Within DFT-PBEsol, Sc2O3 in Pbcn is found to have a harmonic mean of the directional hole effective masses of 1.344 m_e.